DFT results

BaHfBr6 in P-1
functional: r²SCAN+rVV10
magnetic moment: 0.00 μ_B/atom